Simulation summary

- amorphous In-Ga-Zn oxide (In:Ga:Zn = 4:1:1), O atom (bonded to 2 In, 1 Ga and 1 Zn; 2.94 Å from the defect) at an O vacancy (charge +2; the missing O was bonded to 2 In, 1 Ga and 1 Zn; nearest metals Ga at 2.3 Å, In at 2.3 Å, In at 2.5 Å, Zn at 2.7 Å and In at 3.6 Å): LAK on r2SCAN geometries (remark: such values missed their lab check; a learned potential made the glass; includes a lasting rearrangement of the glass; the sign means little, as η is near 1) NQCC C_Q for ¹⁷O -2.80 MHz
- the reaction CH2C(C)C(CH)CH2* + O* → CH2C(C)C(C)CH2* + OH* on Ru(10-15): RPBE//rev-vdW-DF2 (remark: not checked against measurements) reaction energy E_rxn, non-interacting separate adsorbates -0.05 eV
- gas-phase reaction Si3H8 → SiH3SiHSiH3 + H: a collision-limit estimate on ωB97M(2)//PBE0-D3(BJ) with Lindemann falloff (remark: not checked against measurements) log10 of the upper-bound rate coefficient in s⁻¹ (300 °C, 100 Pa N₂ buffer gas) -16.1
- a-Ta₂O₅ with a surface OH coverage of 4.7 per nm², tetrakis(ethylmethylamido)hafnium adsorbed, surface cell area 1.27 nm², p = 10 Pa: transition-state theory on r2SCAN+rVV10 (remark: not checked against measurements; crowded by its periodic images; one patch of a glass that a learned potential made; the slab has a lower form) log10 θ_mol,eq (fractional, non-reactive) at 250 °C -0.1
- the reaction HCl* → Cl* + H* on Al/Ni-terminated NiAl(110) precovered with 8.5 O per nm², 0.94 nm² cell: optB88-vdW//rev-vdW-DF2 (remark: the same calculation in rev-vdW-DF2 missed its lab check on clean surfaces' barriers; the surface itself rearranges; the layer rearranges into a higher form than its reference, and a lower one may exist; the barrier may be too high, as the path starts above the reactants' lowest state) reverse activation energy relative to the separately adsorbed products 1.17 eV
- otherwise H-saturated Si(111), reaction Ge2H6(g) → Ge2H5* + H* (dissociative adsorption) at two neighbouring top atoms (bare Si and bare Si), A = 1.15 nm² per surface cell: r2SCAN+rVV10 Ge–Si distance for the bond formed in the reaction, in the product 2.39 Å, H–Si distance for the bond formed in the reaction, in the product 1.50 Å
- BHF₂/W(110): rev-vdW-DF2 (remark: this method missed its lab check on binding energies) harmonic-oscillator adsorption free energy at 10 Pa, 200 °C 0.01 eV, harmonic-oscillator adsorption free energy at 10 Pa, 300 °C 0.26 eV, harmonic-oscillator adsorption free energy at 10 Pa, 400 °C 0.51 eV
- surface step MoO₂Cl₂* + Si* → MoO₂Cl* + SiCl* on the (111) face of molybdenum: harmonic transition-state theory on r2SCAN+rVV10//rev-vdW-DF2 (remark: the same calculation in rev-vdW-DF2 missed its lab check on barriers; a lower minimum than the products' lies just after the saddle) log10 of the reverse rate constant in s⁻¹ at 300 °C, per site at unit coverages 13.1
- gas-phase dissociation HfMeCl2 → HfMeCl + Cl: PBE0-D3(BJ)//ωB97X-D3(BJ) (remark: not checked against measurements) D_0 5.33 eV
- a-HfO₂ with a surface OH coverage of 6.7 per nm², bis(2,4-dimethylpentadienyl)ruthenium adsorbed, A = 1.19 nm² per cell: r2SCAN+rVV10 (remark: one patch of a glass that a learned potential made) shortest distance from the molecule's C to the surface's Hf 3.06 Å, net molecular charge in the adsorbed state (Bader partitioning) 0.03 e
- (Ca, H) co-doped anatase TiO₂ (1 Ca_Ti + 2 H_i in 16 f.u.), lowest in energy of the arrangements tried, cell shape and volume relaxed, space group C2, parent anatase cell axes with a ≤ b: PBEsol on r2SCAN+rVV10 geometries (remark: not checked against measurements) average a-axis dynamical effective charge of oxygen -3.04 e, mean O BEC along b -3.04 e, average Born effective charge of O along the c axis -2.71 e, average a-axis dynamical effective charge of hydrogen 0.56 e, mean H BEC along b 0.56 e, average Born effective charge of H along the c axis 0.36 e
- gas-phase reaction Y(nPr)3 → YH(nPr)2 + propene: r2SCAN-D4//PBE0-D3(BJ) (remark: not checked against measurements; the saddle lies below the separated products) ΔH^‡(298 K), single step 59.9 kJ/mol
- Si₂₈B₆P₄O₇₅ model of BPSG with three B and two P for every 14 Si, one NO molecule, at one cell's bottleneck, in a ring of 5 Si, 1 B, 1 P and 7 O atoms, centred 2.21 Å from the nearest atom of the undisturbed glass, closest contact N to B 2.52 Å: rev-vdW-DF2 on r2SCAN+rVV10 geometries (remark: not checked against measurements; the glass is a bond-switching model; the search can miss sites where the gas takes an electron or reacts) E_TS − E_gas for permeation (TS: highest point of the easiest path through the glass, gas: free-gas reference state) 0.52 eV, migration energy E_m (deepest site to the peak of the lowest-barrier path across the glass) 0.81 eV
- Nb-doped 2H-WS₂ (P63/mmc) with 3.12% of W sites substituted (5.7×10²⁰ cm⁻³), bulk layered compound, periodic impurities in the neutral charge state, lattice vectors from r2SCAN+rVV10 before doping, SOC off: HSE06 on r2SCAN+rVV10 geometries (remark: not checked against measurements) Fermi level position below the valence band maximum 0.362 eV, distance of the Fermi level below the bottom of the conduction band 1.850 eV
- water attack facilitated by H₃PO₄(aq) on the SiN_x model cluster Si(NHSiH₃)₂(NH₂)-NH₂ with rupture of the Si–N bond, extra explicit waters: 3, etchant: 1 M, mechanism: associative: ωB97M-V/C-PCM//B3LYP-D4 (remark: this method missed its lab check) relative free energy ΔG of the adduct INT3 at 25 °C with the separated reactants as reference -5.9 kJ/mol, free energy of the H-transfer transition state TS4 relative to the isolated reactants at 25 °C -7.6 kJ/mol, Gibbs free energy of the fourth intermediate (adduct) relative to the separated reactants at 25 °C -27.1 kJ/mol, ΔG of TS5 (Si–O cleavage) vs. separated reactants at 25 °C 15.3 kJ/mol, free energy of intermediate 5 (adduct) at 25 °C with respect to the separated reactants -24.5 kJ/mol, Gibbs free energy of TS6 (Si-N bond cleavage) relative to the separated reactants at 25 °C -9.4 kJ/mol
- gas-phase dissociative electron attachment e⁻ + EtCOMe → CH3CHC(O)CH3⁻ + H, parent molecule: 2-butanone: r2SCAN-D4//ωB97X-D3(BJ) (remark: not checked against measurements) thermochemical threshold E_th(0 K) 2.23 eV
- β-Si3N4(0001) with 6.0 NH2 and 6.0 NH per nm², reaction N-H* + SiH3(NiPr2) → N-SiH3* + HNiPr2 (first ligand exchange), 1.50 nm² cell: transition-state theory on rev-vdW-DF2//r2SCAN+rVV10 (remark: r2SCAN+rVV10 missed its lab check on barriers) log10 of the rate coefficient in s⁻¹ for crossing the barrier out of the adsorbed state at 100 °C -4.7, log10 of the rate coefficient in s⁻¹ for crossing the barrier out of the adsorbed state at 200 °C -1.2, log10 of the rate coefficient in s⁻¹ for crossing the barrier out of the adsorbed state at 300 °C 1.1, log10 of the rate coefficient in s⁻¹ for crossing the barrier out of the adsorbed state at 400 °C 2.7
- gas-phase DEA reaction CHF₂CN + e⁻ → CHFCN + F⁻, parent molecule: difluoroacetonitrile: r2SCAN-D4//ωB97X-D3(BJ) (remark: not checked against measurements) thermochemical threshold E_th(0 K) 1.01 eV
- Cl impurity at the Sigma 11 (113) symmetric tilt boundary about [11̄0] in fcc Ir, A = 0.86 nm² per solute: DFT-r2SCAN (remark: not checked against measurements) free surface segregation energy E_seg (bulk Ir substitutional reference, as-cleaved solute site, exothermic negative) -6.47 eV
- (0001)-oriented wurtzite AlN between shorted (111)-oriented silver electrodes, idealized single-domain stack with sharp interfaces, film of 8 cation planes, its in-plane lattice imposed on cubic close-packed Ag: HSE06 band edges on the r2SCAN+rVV10 line-up (remark: this method missed its lab check; the electrode is strained by up to 5.3%; an electrode reconstructed) E_C − E_F at the interface that the polarisation points away from 3.93 eV, electron Schottky barrier height with polarization pointing toward the interface 2.65 eV, hole barrier height for polarization directed away from the interface 1.71 eV, E_F − E_V at the interface that the polarisation points towards 2.99 eV
- the gas-phase protolysis MoCp(CO)2(NO) + HCOOH → Mo(HCOO)(CO)2(NO) + CpH: ωB97M-V//ωB97X-D3(BJ) (remark: this method missed its lab check on activation energies) activation enthalpy at 298 K relative to the separated reactants on the singlet surface 131.4 kJ/mol
- gaseous MoCl(CO)3, name: tricarbonylchloromolybdenum: ωB97X-D3(BJ) Mo–Cl separation 2.299 Å, shortest Mo–C bond length (central atom to ligand) 1.929 Å, maximum centre-to-ligand Mo–C distance 1.986 Å, smallest ∠(C–Mo–C) 81 °, maximum C-Mo-C angle 90 °, minimum bond angle θ(C–Mo–Cl) 111 °
- ordered InAs₀.₂₅P₀.₇₅ in P4̄3m, fluorine in an interstitial position (Fᵢ), alloy with ordered site occupancies: DD-RSH-CAM nearest-neighbor F-P distance (charge state +1) 1.65 Å, nearest-neighbor F-In distance (charge state -1) 2.37 Å
- clean C54-TiSi₂(001) slab, Zr atom (bonded to 4 Cl, and to 2 Si and 2 Ti of the surface) of intact adsorbed ZrCl4, θ = 0.64 nm⁻²: r2SCAN ΔSCF on r2SCAN+rVV10 geometries (remark: its lab check passed, but had no case like this; the thin slab distorts; the surface is metastable, as it has a lower form; partly dissociated, with a bond stretched by over 18%; its calibration, in a metal, may not carry over; less sure for a transition metal in a compound) Zr 3d5/2 binding energy (referenced to the Fermi level, calibrated to one measured line) 179.73 eV